Simulation summary

the gas-phase reaction O3 → O2 + O by a collision-limit estimate on CCSD(T)//PBE0-D3(BJ) with Lindemann falloff (remark: not checked against measurements; the program warned about an electronic state) → log10 of an upper bound on the rate constant in s⁻¹ (300 °C, in 100 Pa of N2) 0.1
gas-phase reaction BH2N(C(CH3)(NCH3))(CH3) → BH2N(C(CH3)(N))(CH3) + CH3 by a collision-limit estimate on PBE0-D3(BJ) with Lindemann falloff (remark: not checked against measurements) → log10 of an upper bound on the rate constant in s⁻¹ (300 °C, in 100 Pa of N2) -11.0
the gas-phase reaction Cu(Me-amd) → Cu + Me-amd, Me-amd: N,N'-dimethylacetamidinate by a collision-limit estimate on CCSD(T)//PBE0-D3(BJ) with Lindemann falloff (remark: not checked against measurements; the program warned about an electronic state) → log10 of an upper bound on the rate constant in s⁻¹ (300 °C, in 100 Pa of N2) -8.9
gas-phase reaction CH2CCHNCH2 → CH2NCHCCH + H by a collision-limit estimate on r2SCAN-D4//PBE0-D3(BJ) with Lindemann falloff (remark: not checked against measurements) → log10 of an upper bound on the rate constant in s⁻¹ (300 °C, in 100 Pa of N2) -13.5